Calculated properties

MgPtIn (Pnma, #62) by DFT-r2SCAN → total magnetic moment per atom 0.00 μ_B/atom
YInS$_3$ (Pnma, #62), neutral In vacancy by DFT-r2SCAN → total magnetic moment change ΔM upon vacancy formation 0.99 Bohr magnetons
Sr$_{23}$Ni$_{24}$GaO$_{72}$ (P1, #1) by DFT-PBEsol → volume per atom 11.9 Å³/atom
Ag$_2$GaAlO$_4$ (P$\bar{3}$m1, #164) by an optimally tuned hybrid (PBE-based, with a spin-orbit correction) → calculated optimally tuned hybrid-functional separation between the lowest direct gap and the fundamental gap 1.40 eV
SrV$_4$O$_{10}$ (P$\bar{1}$, #2) by DFT-HSE06 → calculated E$_g$^dir 2.77 eV, density ρ 3.89 g cm⁻³, energy relative to competing phases -5 meV atom⁻¹
ordered Cd$_{0.2}$Zn$_{0.8}$S (P3m1, #156) by DFT-r2SCAN → B$_0$ 73 GPa
Pt$_2$CuAl (101) surface (P4/mmm, #123) by DFT-r2SCAN → vacuum work function 4.69 eV
Hf2ZrN4 (Fd-3m), (100) surface by DFT-r2SCAN → surface energy 1.31 J m-2